{"formula": "ReRh2 intermetallic", "sg": "Cmcm", "xc": "optB88-vdW", "formation enthalpy [eV atom⁻¹]": -0.18}
{"formula": "Mg3ZnS2Se2", "sg": "R3m", "xc": "r2SCAN meta-GGA", "minimum optical phonon frequency ω_min at the Γ point (imaginary modes negative) [cm-1]": 43.17, "relative permittivity εr (electronic contribution, averaged over directions)": 4.422, "n∞ (orientational average)": 2.103, "Δn (ne − no)": -0.025}
{"formula": "chalcopyrite AgGaSe2", "sg": "I-42d", "case": "+0.8% uniaxial strain along [110]", "expt.": "unstrained AgGaSe2 (chalcopyrite, I-42d): a = 5.98 Å (300 K), density = 5.84 g/cm³ (X-ray)", "xc": "HSE06 hybrid DFT", "lattice constant a [Å]": 6.052, "lattice parameter c [Å]": 11.00, "ρ [g/cc]": 5.530, "⟨dNN⟩ [Å]": 2.486, "min. Se–1NN distance [Å]": 2.426, "distance from selenium to the furthest atom in its first coordination sphere [Å]": 2.674}
{"formula": "LiNbO3-type MgTiO3", "sg": "R3c", "case": "(10-10) in-plane biaxial strain of -1%", "xc": "DFT (PBEsol)", "strain energy Es [meV per atom]": 1.949, "mean in-plane stress σ∥ (positive = tensile) [GPa]": -3.103}
{"formula": "Hf2MoSiC4", "sg": "P3m1", "case": "ε_[1-100] = +1.5%, uniaxial", "xc": "DFT (PBEsol)", "remark": "doubtful: the cells may differ in a second way, such as a distortion that only some of them made, so their differences needn't come from the stated change; without LO-TO splitting", "ω_max(Γ) [cm-1]": 774}
{"formula": "RhCu2Al intermetallic", "sg": "I4/mmm", "xc": "MACE-MPA-0 (machine-learned potential)", "atomic volume [Å3/atom]": 13.1}
{"formula": "WRu3 intermetallic", "sg": "Pmm2", "xc": "r2SCAN meta-GGA", "atomic volume [Å3/atom]": 14.1}
{"formula": "Zn4As2IBr", "sg": "I-4", "xc": "SevenNet-0 (machine-learned potential)", "formation enthalpy [eV atom⁻¹]": -0.39}
{"formula": "palladium platinum nickel telluride (PdPtNi2Te8)", "sg": "C2/m", "xc": "DFT-LDA", "near-Fermi-level density of states (DOS, window half-width ≈ 0.4 eV) [states/eV per atom]": 0.520}
{"formula": "BaGeF4", "sg": "Amm2", "xc": "PET-MAD-S 1.6 (machine-learned potential)", "atomic volume [Å3/atom]": 18.1}
{"formula": "sodium mercury oxide (Na2HgO2)", "sg": "I4/mmm", "xc": "GW (G0W0 from PBE)", "calculated minimum direct energy gap [eV]": 3.538}
{"formula": "titanium tin oxide (TiSn3O8)", "sg": "C222", "xc": "PBE0", "frequency of the highest optical mode at Γ in the computed cell [cm-1]": 804.9, "enthalpy of mixing ΔH_mix from the I41/amd end members TiO2 and SnO2 [meV per atom]": 18.36}
{"formula": "magnesium chromium oxide (MgCrO4)", "sg": "P2_1/c", "expt.": "MgCrO4 (phase not stated): formation enthalpy = -321.1 kcal/mol (298 K)", "xc": "r2SCAN meta-GGA", "formation enthalpy [eV atom⁻¹]": -2.17}
{"formula": "YZr3Co6Al2", "sg": "R3m", "xc": "PET-OMat-S (machine-learned potential)", "formation enthalpy [eV atom⁻¹]": -0.40}
{"formula": "Zr2OS", "sg": "P6_3/mmc", "xc": "rSCAN", "near-Fermi-level density of states (DOS, window half-width ≈ 0.2 eV) [states/eV per atom]": 0.356}
{"formula": "Na2CdSTe", "sg": "P3m1", "xc": "rVV10", "formation enthalpy [eV atom⁻¹]": -0.89}
{"formula": "Sc4AlGa3 intermetallic", "sg": "Cm", "xc": "r2SCAN meta-GGA", "formation enthalpy [eV atom⁻¹]": -0.62}
{"formula": "Sn3SiO8", "sg": "C2/m", "xc": "HSE06 hybrid DFT", "calculated minimum direct energy gap [eV]": 3.248}
{"formula": "hafnium nickel germanide (HfNi6Ge)", "sg": "P-6m2", "xc": "HSE06 hybrid DFT", "atomic volume [Å3/atom]": 11.8}
{"formula": "Mo4InB2P", "sg": "P-6m2", "xc": "DFT (PBEsol)", "electrical resistivity at 300 K [μΩ-cm]": 28.5}
{"formula": "zinc cadmium selenide (ZnCdSe2)", "sg": "Cmmm", "xc": "AM05", "atomic volume [Å3/atom]": 26.8}
{"formula": "sodium lanthanum telluride (NaLaTe2)", "sg": "R-3m", "xc": "PET-OMat-S (machine-learned potential)", "atomic volume [Å3/atom]": 35.2}
{"formula": "BaAl2Se2Te2", "sg": "Cccm", "xc": "rev-vdW-DF2", "me* [m0]": 0.43}
{"formula": "MgZrIrTl intermetallic", "sg": "F-43m", "case": "in the unit cell of MgZrIrAl", "xc": "DD-RSH-CAM", "calculated energy gap [eV]": 0.99}
{"formula": "Zr4PdZn", "sg": "P4/mmm", "xc": "PET-OMat-S (machine-learned potential)", "remark": "without LO-TO splitting", "ω_max(Γ) [cm-1]": 203}
{"formula": "CaY2SnO6", "sg": "R3", "case": "+3% biaxial strain in the (10-10) plane", "xc": "DFT (PBEsol)", "remark": "without LO-TO splitting", "ω_max(Γ) [cm-1]": 565}
{"formula": "Mg2CuIn intermetallic", "sg": "Cmmm", "xc": "DFT-LDA", "formation enthalpy [eV atom⁻¹]": 0.01}
{"formula": "In5N3As2", "sg": "R-3m", "xc": "DFT (PBEsol)", "lattice constant a [Å]": 3.463, "lattice parameter c [Å]": 47.18, "ρ [g/cc]": 7.788, "⟨dNN⟩ [Å]": 2.488}
{"formula": "potassium gallium hydride (K2GaH5)", "sg": "P4/mmm", "xc": "PET-MAD-S 1.6+D3(BJ) (machine-learned potential)", "remark": "without LO-TO splitting", "ω_max(Γ) [cm-1]": 1404}
{"formula": "Ca4Ga2Al intermetallic", "sg": "R-3m", "xc": "HSE06 hybrid DFT", "minimum optical phonon frequency ω_min at the Γ point (imaginary modes negative) [cm-1]": 88.48}
{"formula": "Ni5GeGa", "sg": "P4/mmm", "xc": "PET-OMat-S (machine-learned potential)", "formation enthalpy [eV atom⁻¹]": -0.17}
{"formula": "Ba2CuZnGe2", "sg": "P-6m2", "xc": "r2SCAN meta-GGA", "electrical resistivity at 300 K [μΩ-cm]": 40.0}